Computed values

| compound | symmetry | functional | result |
|---|---|---|---|
| SrB2O4 | Cc | HSE | calculated direct band gap 7.56 eV; calculated band gap including spin-orbit coupling 7.48 eV |
| tetragonal Mg2Ir5SiB2 | P4/mbm, #127 | r²SCAN | calculated energy band gap 0.00 eV |
| monoclinic BiAtCl2 | C2/m, #12 | r²SCAN+rVV10 | in-plane m_e* 0.44 mₑ; m*_DOS (electrons) 0.60 mₑ; 300 K effective density of conduction-band states N_C 1.2e+19 cm⁻³; ΔE to next CB 0.48 eV; m_h* 2.2 mₑ; in-plane hole effective mass 2.4 mₑ |
| orthorhombic Ba-Pd-Ag compound Ba3Pd2Ag3 | Cmcm, #63 | r²SCAN | palladium electric field gradient (V_zz) 7.91 ×10²¹ V/m²; electric field gradient asymmetry η at the palladium nucleus 0.46; absolute value of eQV_zz/h at the palladium nucleus 126 MHz; highest ν_NQR(Pd) 36.4 MHz |